First-principles data

## barium manganese arsenide (BaMnAs) [P4/nmm, no. 129]
LDA results
magnetic moment: 0.59 μB per atom

## FeTe [P63/mmc]
WC results
magnetic moment: 1.12 μB per atom

## Fe4Co2PtNi3 [Amm2]
BEEF-vdW results
magnetic moment: 1.64 μB per atom

## IrNi5 intermetallic [C2/m, no. 12], +1.6% uniaxial strain parallel to [001]
MS-PBEl results
magnetic moment: 0.71 μB per atom